Relaxed structures from a DFT study of an ordered monolayer of the alcohol C12H26O (R-OH → RO* + ½ H2, R = dodecyl) on bare Cu(100)

They can include metastable forms, forms that only their symmetry keeps from distorting, and reference structures, such as a clean host or a free molecule. Many lattices were held, and may come from another functional. Learned potentials proposed many of the starting structures, and made any amorphous part.

A slab (24 C, 24 Cu, 50 H and 2 O atoms), relaxed in rev-vdW-DF2 with the first 12 atoms held:
100
Lattice="2.5175 7.5525 0 -5.035 0 0 0 0 42" pbc="T T F"
Cu -3.776 1.259 1
Cu -1.259 1.259 1
Cu -1.259 3.776 1
Cu 1.259 3.776 1
Cu -1.259 6.294 1
Cu 1.259 6.294 1
Cu -2.518 0 2.78
Cu 0 0 2.78
Cu -2.518 2.518 2.78
Cu 0 2.518 2.78
Cu -2.517 5.035 2.78
Cu 0 5.035 2.78
Cu -3.776 1.264 4.616
Cu -1.247 6.291 4.56
Cu 1.286 6.297 4.624
Cu -1.251 1.27 4.674
Cu -1.29 3.753 4.669
Cu 1.229 3.783 4.663
Cu -2.426 0.026 6.386
Cu -2.528 5.027 6.425
Cu 0.005 5.045 6.425
Cu -2.571 2.531 6.536
Cu -0.124 2.541 6.512
Cu -2.482 7.552 6.45
O -1.091 6.463 7.63
O -3.911 2.173 7.982
C -0.867 6.682 9.042
H -3.562 3.917 9.082
H -2.855 0.094 9.165
C -3.934 2.876 9.22
H -0.952 3.554 9.241
H 2.186 7.431 9.302
H -0.207 5.877 9.421
H -0.72 1.904 9.841
H -2.661 5.726 9.759
C -2.172 6.718 9.811
H -3.226 2.372 9.91
C -0.286 2.921 9.862
H -3.975 0.571 11.288
C -0.227 3.434 11.305
H 0.222 4.447 11.316
C -1.957 7.135 11.265
H -2.262 4.163 11.493
H -1.437 0.35 11.575
H -1.258 6.432 11.755
H 0.466 2.795 11.885
H -2.048 2.479 11.983
C -1.575 3.48 12.028
H 1.289 6.217 12.057
C 1.785 7.208 12.07
C -0.515 0.091 13.517
H -0.023 1.083 13.532
C -1.46 3.913 13.492
H -0.989 4.915 13.541
H -3.485 4.646 13.725
H -2.513 0.851 13.838
H -0.767 3.231 14.02
H -2.324 6.948 14.007
H -3.275 2.954 14.183
C -2.795 3.951 14.238
C -1.807 0.152 14.325
H 0.217 6.713 14.297
C -2.655 4.362 15.705
C -1.597 0.567 15.779
H -1.101 1.558 15.811
H -2.172 5.358 15.759
H 0.365 5.111 15.969
H -3.596 1.328 16.099
H -1.962 3.667 16.216
H 1.624 7.416 16.264
H 0.567 3.414 16.415
C 1.056 4.407 16.469
H -0.87 7.185 16.547
C -2.893 0.624 16.583
C 1.222 4.809 17.935
C -2.682 1.031 18.04
H 1.714 5.802 17.986
H -2.185 2.021 18.073
H -0.786 5.565 18.227
H 0.354 1.79 18.369
H -3.117 4.107 18.432
H -1.978 0.326 18.52
H -0.583 3.869 18.673
C -0.089 4.86 18.719
H -4.47 0.097 18.819
C -3.975 1.087 18.851
C 0.095 5.268 20.182
H 0.596 6.253 20.219
C -3.761 1.501 20.308
H -3.263 2.488 20.33
H -1.925 6.031 20.489
H -0.749 2.242 20.634
H 0.785 4.56 20.675
H -3.059 0.798 20.79
H -1.705 4.344 20.997
C -1.217 5.332 20.961
C -0.024 1.563 21.11
H -0.497 0.569 21.174
H -1.057 5.663 21.999
H 0.147 1.919 22.138

A slab (24 C, 24 Cu, 50 H and 2 O atoms), relaxed in rev-vdW-DF2 with the first 12 atoms held:
100
Lattice="2.5175 7.5525 0 -5.035 0 0 0 0 42" pbc="T T F"
Cu -3.776 1.259 1
Cu -1.259 1.259 1
Cu -1.259 3.776 1
Cu 1.259 3.776 1
Cu -1.259 6.294 1
Cu 1.259 6.294 1
Cu -2.518 0 2.78
Cu 0 0 2.78
Cu -2.518 2.518 2.78
Cu 0 2.518 2.78
Cu -2.517 5.035 2.78
Cu 0 5.035 2.78
Cu -3.768 1.258 4.635
Cu -1.272 3.777 4.63
Cu 1.243 3.775 4.565
Cu -1.263 6.285 4.641
Cu 1.266 6.312 4.64
Cu -1.234 1.251 4.694
Cu -2.519 2.524 6.426
Cu -2.558 5.032 6.41
Cu -0.057 5.06 6.417
Cu -5.005 0.016 6.537
Cu -2.416 0.025 6.475
Cu -0.039 2.507 6.458
O 1.109 3.837 7.646
O -1.139 7.099 7.939
C 1.058 3.985 9.08
H -0.917 4.841 9.136
C -3.437 0.094 9.237
H -2.974 1.102 9.161
H 1.583 4.924 9.34
H -0.877 3.078 9.363
H -3.412 3.151 9.537
H -0.352 0.94 9.609
C -0.36 4.021 9.63
H -0.185 7.003 9.766
H -2.737 6.76 9.934
C -4.722 0.171 10.048
C -0.338 4.213 11.15
H -2.313 5.071 11.404
H 0.196 5.154 11.387
C -4.474 0.444 11.532
H -2.26 3.314 11.584
H 0.263 3.406 11.61
H -3.914 1.392 11.654
C -1.709 4.245 11.821
H -1.297 7.206 11.94
H -1.363 1.326 11.986
H 1.209 7.125 12.163
C -0.727 0.497 12.351
C -1.609 4.398 13.338
H -1.051 5.325 13.578
H -0.999 3.569 13.746
H 1.472 5.272 13.676
H -3.529 3.511 13.787
C -0.505 0.643 13.856
C -2.959 4.424 14.05
H 0.07 1.568 14.061
H -2.386 7.364 14.215
H -2.435 1.51 14.311
H 0.126 7.302 14.408
C -1.81 0.662 14.65
C -2.829 4.513 15.568
H -2.269 5.431 15.837
H -2.208 3.67 15.93
H 0.304 3.592 16.018
H 0.251 5.356 15.965
C -1.617 0.743 16.164
C 0.869 4.502 16.303
H -1.048 1.659 16.417
H 1.531 7.45 16.499
H -3.559 1.585 16.623
H -0.988 7.373 16.672
C -2.932 0.73 16.943
C 1.023 4.546 17.822
H -3.383 3.695 18.149
H 1.585 5.458 18.106
H -0.867 3.605 18.287
H -0.931 5.369 18.261
C -2.744 0.772 18.46
C -0.303 4.514 18.577
H -2.178 1.684 18.734
H 0.41 7.475 18.772
H 0.343 1.591 18.941
H -2.107 7.379 18.966
C -4.055 0.736 19.245
C -0.132 4.54 20.096
H 0.499 3.686 20.405
H 0.433 5.448 20.381
H -2.026 3.588 20.6
H -2.094 5.36 20.581
C -3.855 0.762 20.761
C -1.459 4.5 20.849
H -3.285 1.669 21.037
H -0.7 7.461 21.056
H -0.768 1.585 21.302
H 1.813 7.363 21.317
C -0.128 0.722 21.548
H -1.312 4.517 21.941
H 0.054 0.736 22.634

A slab (24 C, 24 Cu, 50 H and 2 O atoms), relaxed in rev-vdW-DF2 with the first 12 atoms held:
100
Lattice="2.5175 7.5525 0 -5.035 0 0 0 0 42" pbc="T T F"
Cu -3.776 1.259 1
Cu -1.259 1.259 1
Cu -1.259 3.776 1
Cu 1.259 3.776 1
Cu -1.259 6.294 1
Cu 1.259 6.294 1
Cu -2.518 0 2.78
Cu 0 0 2.78
Cu -2.518 2.518 2.78
Cu 0 2.518 2.78
Cu -2.517 5.035 2.78
Cu 0 5.035 2.78
Cu -3.772 1.259 4.627
Cu -1.288 3.78 4.649
Cu 1.209 3.786 4.602
Cu -1.227 6.272 4.62
Cu 1.283 6.293 4.636
Cu -1.24 1.263 4.672
Cu -2.353 0.06 6.428
Cu -2.556 5.027 6.402
Cu -2.604 2.537 6.453
Cu -0.135 2.458 6.48
Cu -0.039 5.053 6.522
Cu -2.414 7.533 6.488
O 0.981 3.61 7.746
O -0.995 6.712 7.791
H -2.756 0.52 9.187
C 0.945 3.56 9.183
C -0.777 7.101 9.155
H -1.046 4.376 9.301
H -0.192 0.443 9.426
H -0.977 2.618 9.516
H -3.542 2.658 9.522
H -3.535 4.439 9.563
H -0.116 6.355 9.64
C -0.462 3.564 9.774
H -2.644 6.264 9.791
C -2.088 7.215 9.909
C -0.408 3.759 11.296
C -1.888 7.523 11.39
H -3.847 0.922 11.5
H -2.382 4.616 11.537
H 0.144 4.696 11.511
H -1.322 0.844 11.711
H 0.196 2.95 11.75
H -2.315 2.878 11.842
H -1.246 6.746 11.847
C -1.764 3.825 12.001
H 1.276 6.663 12.04
C -0.683 0.06 12.162
C -1.635 4.101 13.501
C -0.494 0.346 13.649
H -1.078 5.049 13.646
H 0.066 1.295 13.772
H 1.432 4.967 13.772
H -2.454 1.202 13.959
H -1.01 3.316 13.968
H -3.524 3.239 14.124
H -2.37 7.115 14.097
C -2.97 4.191 14.243
H 0.158 7.026 14.307
C -1.809 0.429 14.419
C -2.809 4.502 15.733
H -2.261 5.459 15.847
C -1.622 0.738 15.902
H -1.072 1.695 16.009
H 0.255 5.349 16.031
H -3.59 1.582 16.21
H -2.163 3.734 16.201
H 0.361 3.625 16.404
H 1.545 7.521 16.36
C 0.906 4.586 16.5
H -0.96 7.412 16.583
C -2.935 0.822 16.677
C 1.09 4.918 17.982
H 1.632 5.881 18.074
C -2.739 1.154 18.155
H -2.199 2.118 18.241
H -0.885 5.75 18.292
H -3.287 4.161 18.45
H 0.322 1.982 18.474
H -2.076 0.399 18.616
H -0.757 4.036 18.692
C -0.22 5.003 18.766
H -4.58 0.267 18.866
C -4.045 1.234 18.943
C -0.028 5.363 20.241
H 0.506 6.33 20.308
C -3.844 1.59 20.417
H -3.313 2.558 20.483
H -2.025 6.18 20.556
H -0.81 2.394 20.741
H 0.637 4.62 20.716
H -3.175 0.847 20.886
H -1.86 4.476 21.022
C -1.342 5.448 21.015
H -0.63 0.692 21.217
C -0.118 1.669 21.2
H -1.181 5.749 22.062
H 0.048 1.977 22.244

A slab (24 C, 28 Cu, 50 H and 2 O atoms), relaxed in rev-vdW-DF2 with the first 14 atoms held:
104
Lattice="-7.5525 2.5175 0 -2.5175 -5.035 0 0 0 42" pbc="T T F"
Cu -3.776 -3.776 1
Cu -8.811 -1.259 1
Cu -6.294 -1.259 1
Cu -3.776 -1.259 1
Cu -1.259 -1.259 1
Cu -6.294 1.259 1
Cu -3.776 1.259 1
Cu -7.553 -2.517 2.78
Cu -5.035 -2.518 2.78
Cu -2.518 -2.518 2.78
Cu -7.553 0 2.78
Cu -5.035 0 2.78
Cu -2.518 0 2.78
Cu 0 0 2.78
Cu -1.268 -1.25 4.591
Cu -3.765 1.245 4.59
Cu -6.297 1.259 4.635
Cu -3.777 -3.773 4.663
Cu -8.811 -1.266 4.659
Cu -3.774 -1.265 4.663
Cu -6.293 -1.244 4.659
Cu -7.577 -2.485 6.434
Cu -5.056 -0.011 6.448
Cu -10.047 -2.508 6.454
Cu -5.021 -2.5 6.458
Cu -2.534 -2.549 6.465
Cu -7.537 -0.008 6.459
Cu -2.512 -0.001 6.48
O -6.402 -3.704 7.68
O -1.297 -1.315 7.703
H -6.568 -1.432 9.027
C -6.585 -3.577 9.103
C -1.383 -1.354 9.141
H -3.729 -4.254 9.275
H -5.148 1.347 9.329
H -4.997 -2.151 9.42
H -2.452 -1.445 9.426
H -8.422 0.251 9.509
H -9.764 -2.597 9.577
C -6.085 -2.236 9.619
H -3.541 0.626 9.61
C -0.783 -0.107 9.779
H -6.255 0.123 11.044
C -6.378 -2.037 11.105
H -7.473 -2.092 11.266
C -1.054 -0.028 11.285
H -3.455 -2.905 11.363
H -4.755 -0.67 11.542
H -2.147 -0.107 11.46
H -5.946 -2.872 11.69
C -5.858 -0.71 11.657
H -1.958 -3.718 11.827
H -0.606 -0.902 11.797
C -3.06 -3.772 11.928
C -6.231 -0.49 13.121
H -6.043 1.669 13.088
H -7.335 -0.508 13.218
C -3.448 -3.632 13.401
H -3.318 -1.47 13.441
H -4.552 -3.689 13.492
H -4.591 0.826 13.64
H -5.865 -1.34 13.728
C -5.697 0.817 13.707
H -3.056 -4.495 13.973
C -2.958 -2.331 14.039
H -1.852 -2.29 13.988
H -8.413 -1.842 15.154
H -7.23 1.043 15.213
C -6.123 1.038 15.157
H -4.511 -2.179 15.54
C -3.404 -2.158 15.492
H -3.219 0.001 15.528
H -6.991 -2.718 15.735
C -8.099 -2.707 15.772
H -5.798 0.175 15.771
H -3.062 -3.026 16.09
C -2.897 -0.867 16.136
H -1.789 -0.856 16.112
H -9.666 -2.476 17.242
C -8.558 -2.494 17.214
H -8.311 -0.341 17.232
H -5.664 -3.561 17.633
H -4.479 -0.674 17.6
C -3.371 -0.681 17.578
H -6.911 -1.234 17.836
H -5.74 1.67 17.828
C -8.019 -1.213 17.851
H -4.256 -4.45 18.222
H -3.065 -1.558 18.181
C -2.846 0.594 18.237
H -2.057 -3.493 19.292
H -0.692 -1.348 19.325
C -8.503 -0.998 19.286
H -4.435 0.807 19.686
C -3.329 0.778 19.676
H -5.559 -2.094 19.758
H -8.216 -1.87 19.903
C -7.959 0.284 19.917
H -6.858 0.263 19.968
C -5.293 -2.994 20.336
H -3.044 -0.11 20.272
H -4.192 -3.031 20.399
H -8.338 0.427 20.941
H -5.682 -2.864 21.358

A slab (24 C, 28 Cu, 50 H and 2 O atoms), relaxed in rev-vdW-DF2 with the first 14 atoms held:
104
Lattice="-7.5525 2.5175 0 -2.5175 -5.035 0 0 0 42" pbc="T T F"
Cu -3.776 -3.776 1
Cu -8.811 -1.259 1
Cu -6.294 -1.259 1
Cu -3.776 -1.259 1
Cu -1.259 -1.259 1
Cu -6.294 1.259 1
Cu -3.776 1.259 1
Cu -7.553 -2.517 2.78
Cu -5.035 -2.518 2.78
Cu -2.518 -2.518 2.78
Cu -7.553 0 2.78
Cu -5.035 0 2.78
Cu -2.518 0 2.78
Cu 0 0 2.78
Cu -6.313 -1.263 4.635
Cu -3.77 -1.25 4.645
Cu -1.264 -1.257 4.637
Cu -3.768 1.231 4.644
Cu -6.294 1.265 4.566
Cu -3.76 -3.784 4.67
Cu -8.818 -1.235 4.664
Cu -2.516 -5.004 6.432
Cu -7.514 -2.524 6.447
Cu -5.064 -2.506 6.4
Cu -7.554 -0.033 6.439
Cu -5.044 -0.026 6.426
Cu -2.559 -2.547 6.522
Cu -2.527 0.07 6.529
O -6.398 1.317 7.629
O -2.281 -1.269 7.989
H -4.16 -1.24 8.932
H -8.991 -1.494 9.024
C -6.493 1.395 9.072
C -3.071 -1.195 9.176
H -3.095 0.952 9.336
H -7.556 1.261 9.342
H -7.408 -2.221 9.369
H -5.918 0.552 9.503
C -8.492 -2.306 9.59
H -2.851 -2.082 9.808
C -2.75 0.086 9.937
H -1.648 0.178 9.992
H -8.568 0.035 11.002
C -8.753 -2.119 11.086
H -9.844 -2.168 11.265
H -4.438 0.107 11.311
C -3.332 0.153 11.349
H -5.731 -2.726 11.495
C -8.218 -0.798 11.641
H -7.112 -0.786 11.573
H -8.317 -2.962 11.656
H -3.012 -0.736 11.928
C -5.41 -3.611 12.079
H -4.302 -3.572 12.089
H -0.869 -0.904 13.021
H -2.207 -3.049 13.128
C -8.652 -0.54 13.083
H -7.031 -3.497 13.517
C -5.923 -3.487 13.513
H -5.704 -1.335 13.595
H -8.334 -1.386 13.723
C -8.12 0.768 13.67
H -7.012 0.757 13.655
H -3.094 0.66 14.098
C -5.421 -2.217 14.204
H -4.313 -2.228 14.219
H -3.315 -4.376 15.069
H -2.164 -1.465 15.098
C -1.056 -1.493 15.095
H -7.048 -2.023 15.62
C -5.94 -2.033 15.629
C -0.521 -0.201 15.711
H -5.7 0.118 15.661
H -8.33 0.168 15.739
H -6.965 2.29 15.718
H -5.652 -2.907 16.245
C -5.427 -0.753 16.289
H -4.319 -0.772 16.309
H -3.279 -2.845 17.126
C -1.032 0.04 17.131
H -2.14 0.071 17.117
H -7.06 -0.511 17.69
C -5.952 -0.539 17.708
H -5.702 1.612 17.743
C -3.02 -3.71 17.768
H -1.912 -3.743 17.794
H -0.765 -0.824 17.769
H -5.684 -1.412 18.334
C -5.424 0.737 18.362
H -4.316 0.714 18.366
H -4.658 -3.437 19.147
C -3.553 -3.469 19.181
H -3.272 -1.303 19.19
H -3.295 -4.332 19.823
C -3.019 -2.181 19.808
H -8.139 -1.927 19.846
C -5.926 0.947 19.791
H -7.032 0.988 19.784
H -1.921 -2.212 19.901
C -7.883 -2.822 20.438
H -5.659 0.064 20.403
H -6.783 -2.867 20.508
H -3.435 -2.014 20.815
H -8.277 -2.674 21.456

A slab (24 C, 28 Cu, 50 H and 2 O atoms), relaxed in rev-vdW-DF2 with the first 14 atoms held:
104
Lattice="-7.5525 2.5175 0 -2.5175 -5.035 0 0 0 42" pbc="T T F"
Cu -3.776 -3.776 1
Cu -8.811 -1.259 1
Cu -6.294 -1.259 1
Cu -3.776 -1.259 1
Cu -1.259 -1.259 1
Cu -6.294 1.259 1
Cu -3.776 1.259 1
Cu -7.553 -2.517 2.78
Cu -5.035 -2.518 2.78
Cu -2.518 -2.518 2.78
Cu -7.553 0 2.78
Cu -5.035 0 2.78
Cu -2.518 0 2.78
Cu 0 0 2.78
Cu -6.292 -3.774 4.629
Cu -3.779 -3.788 4.642
Cu -8.791 -1.256 4.637
Cu -1.264 -1.233 4.642
Cu -6.292 1.255 4.571
Cu -6.287 -1.276 4.666
Cu -3.799 -1.253 4.664
Cu -2.513 -5.005 6.441
Cu -7.542 -2.476 6.444
Cu -2.488 -2.529 6.397
Cu -5.047 -0.017 6.438
Cu -4.983 -2.488 6.517
Cu -2.516 -0.071 6.491
Cu -7.588 0.009 6.452
O -6.24 1.253 7.646
O -5.417 -3.796 7.934
H -3.219 -2.504 9.064
C -6.173 1.197 9.091
C -4.81 -3.96 9.214
H -7.202 -2.304 9.178
H -1.573 0.226 9.194
H -5.511 0.355 9.372
H -8.855 -1.715 9.467
H -7.187 0.972 9.479
H -4.774 -1.843 9.601
C -4.096 -2.711 9.714
C -8.156 -2.545 9.689
H -3.089 0.796 9.935
C -3.666 -2.863 11.173
C -7.919 -2.663 11.197
H -2.023 -1.448 11.162
H -3.015 -3.753 11.275
H -6.284 -1.25 11.253
H -4.782 1.475 11.397
H -3.582 -0.747 11.611
H -8.88 -2.841 11.719
C -2.946 -1.644 11.745
H -7.852 -0.542 11.655
H -4.561 -3.074 11.791
C -7.224 -1.442 11.805
C -2.601 -1.802 13.224
C -6.907 -1.608 13.291
H -0.948 -0.401 13.255
H -5.227 -0.245 13.328
H -1.976 -2.706 13.362
H -6.301 -2.526 13.433
H -2.507 0.311 13.685
H -3.531 -1.992 13.795
C -1.882 -0.594 13.822
H -6.768 0.502 13.761
H -7.846 -1.782 13.855
C -6.163 -0.416 13.895
C -1.553 -0.765 15.303
H -2.418 -4.4 15.353
H -0.931 -1.671 15.439
C -5.832 -0.596 15.376
H -4.158 0.778 15.425
H -5.219 -1.511 15.507
H -3.978 -3.69 15.782
C -3.354 -4.597 15.914
H -2.488 -0.958 15.865
H -6.766 -0.78 15.943
H -5.706 1.512 15.854
C -5.095 0.597 15.986
C -3.03 -4.778 17.397
H -5.637 -3.223 17.538
H -8.94 -0.85 17.462
C -4.772 0.413 17.469
H -7.437 1.872 17.527
H -4.15 -0.495 17.599
H -2.954 -2.671 17.885
C -2.324 -3.574 18.018
H -7.198 -2.516 17.963
H -1.448 0.053 17.952
H -5.709 0.214 18.026
C -6.575 -3.423 18.093
C -2.002 -3.753 19.502
C -6.254 -3.611 19.576
H -8.914 -2.127 19.63
H -7.933 0.224 19.578
H -4.628 -2.159 19.666
H -3.098 0.529 19.699
H -1.965 -1.64 20.045
H -2.935 -3.971 20.054
C -1.317 -2.53 20.111
H -6.21 -1.503 20.136
H -4.671 1.203 20.126
C -5.566 -2.395 20.196
H -8.623 -0.17 21.173
H -5.32 -2.562 21.256

A slab (12 C, 16 Cu, 25 H and 1 O atoms), relaxed in rev-vdW-DF2 with the first 8 atoms held:
54
Lattice="2.5175 5.035 0 -5.035 0 0 0 0 42" pbc="T T F"
Cu -3.776 1.259 1
Cu -1.259 1.259 1
Cu -1.259 3.776 1
Cu 1.259 3.776 1
Cu -2.518 0 2.78
Cu 0 0 2.78
Cu -2.518 2.518 2.78
Cu 0 2.518 2.78
Cu -3.774 1.252 4.615
Cu -1.26 3.789 4.624
Cu -1.262 1.232 4.664
Cu 1.26 3.806 4.663
Cu -2.514 2.512 6.379
Cu 0.014 2.519 6.369
Cu -0.042 0.026 6.508
Cu 0.023 5.024 6.538
O -3.803 0.02 8.016
H -1.916 3.12 8.552
H 0.558 3.216 8.77
C -1.421 4.025 8.995
C -0.091 3.592 9.592
H -2.102 4.392 9.789
H 0.423 4.478 10.016
H -0.78 1.635 10.19
H -3.333 1.625 10.477
C -0.265 2.503 10.65
C -3.985 2.035 11.272
H -0.936 2.871 11.45
H -3.448 2.909 11.693
H -4.719 0.115 11.957
H -2.207 0.121 12.261
C -4.187 0.993 12.375
C -2.889 0.528 13.033
H 0.175 1.408 13.15
H -2.364 1.404 13.465
H -1.117 3.642 13.696
H 1.385 3.628 14.006
C -0.586 4.514 14.126
C 0.711 4.04 14.782
H -1.261 4.925 14.901
H 1.244 4.913 15.208
H -0.041 2.123 15.448
H -2.571 2.109 15.75
C 0.494 2.994 15.877
C -3.244 2.517 16.529
H -0.176 3.408 16.654
H -2.712 3.386 16.964
H -3.99 0.596 17.182
H -1.474 0.566 17.504
C -3.458 1.463 17.617
C -2.154 0.994 18.257
H 0.905 1.872 18.394
H -1.625 1.835 18.736
H -2.33 0.227 19.028

A slab (12 C, 16 Cu, 25 H and 1 O atoms), relaxed in rev-vdW-DF2 with the first 8 atoms held:
54
Lattice="5.035 0 0 0 5.035 0 0 0 42" pbc="T T F"
Cu 1.259 1.259 1
Cu 3.776 1.259 1
Cu 1.259 3.776 1
Cu 3.776 3.776 1
Cu 0 0 2.78
Cu 2.518 0 2.78
Cu 0 2.518 2.78
Cu 2.518 2.518 2.78
Cu 1.255 1.262 4.577
Cu 3.782 1.261 4.631
Cu 1.253 3.776 4.632
Cu 3.78 3.777 4.689
Cu 2.525 0 6.429
Cu 2.536 2.537 6.438
Cu 5.021 2.53 6.475
Cu 5.011 5.014 6.465
O 1.246 1.24 7.669
H 2.64 2.941 8.887
C 1.444 1.181 9.1
H 2.183 0.385 9.305
H 0.488 0.887 9.581
C 1.955 2.507 9.649
H 1.117 3.223 9.758
H 3.874 4.157 10.636
H 3.555 1.633 10.797
C 2.73 2.355 10.958
C 3.317 3.673 11.464
H 2.086 1.91 11.742
H 2.498 4.369 11.73
H 0.326 0.293 12.338
H 0.043 2.815 12.375
C 4.255 3.499 12.658
C 4.842 4.811 13.171
H 4.022 0.453 13.48
H 3.714 2.993 13.483
H 1.615 3.966 14.008
H 1.86 1.442 14.08
C 0.782 4.618 14.333
C 1.345 0.888 14.89
H 0.271 4.066 15.148
H 0.511 1.54 15.215
H 3.155 0.041 15.721
H 3.36 2.56 15.826
C 2.315 0.68 16.054
C 2.862 1.984 16.63
H 1.807 0.111 16.858
H 2.02 2.614 16.975
H 4.687 1.15 17.437
H 4.882 3.684 17.564
C 3.846 1.778 17.783
C 4.381 3.092 18.348
H 3.349 1.203 18.586
H 3.564 3.711 18.752
H 0.074 2.924 19.158

A slab (12 C, 16 Cu, 25 H and 1 O atoms), relaxed in rev-vdW-DF2 with the first 8 atoms held:
54
Lattice="5.035 0 0 0 5.035 0 0 0 42" pbc="T T F"
Cu 1.259 1.259 1
Cu 3.776 1.259 1
Cu 1.259 3.776 1
Cu 3.776 3.776 1
Cu 0 0 2.78
Cu 2.518 0 2.78
Cu 0 2.518 2.78
Cu 2.518 2.518 2.78
Cu 1.248 1.259 4.626
Cu 3.784 1.26 4.621
Cu 1.229 3.777 4.646
Cu 3.811 3.774 4.647
Cu 2.538 2.542 6.363
Cu 2.509 5.033 6.363
Cu 0.025 2.53 6.533
Cu 5.006 4.987 6.516
O 5.02 1.235 8.017
H 1.889 0.55 8.597
H 1.959 3.015 8.675
C 1.01 1.113 9.005
C 1.498 2.456 9.523
H 0.608 0.503 9.84
H 0.629 3.057 9.851
H 3.37 1.697 10.28
H 3.544 4.193 10.347
C 2.523 2.308 10.646
C 3.047 3.643 11.172
H 2.07 1.741 11.484
H 2.195 4.277 11.487
H 4.866 2.844 12.038
H 0.013 0.331 12.091
C 4.014 3.481 12.346
C 4.543 4.802 12.9
H 3.692 0.4 13.218
H 3.507 2.924 13.159
H 1.514 1.47 13.832
H 1.326 3.99 13.752
C 0.475 4.622 14.072
C 1.006 0.904 14.637
H 5.004 4.055 14.878
H 0.155 1.537 14.956
H 2.822 0.087 15.486
H 2.997 2.606 15.586
C 1.969 0.715 15.809
C 2.494 2.027 16.387
H 1.464 0.14 16.611
H 1.642 2.652 16.717
H 4.319 1.22 17.222
H 4.471 3.758 17.356
C 3.462 1.835 17.556
C 3.968 3.156 18.132
H 2.961 1.251 18.35
H 3.134 3.76 18.524
H 4.686 2.999 18.952
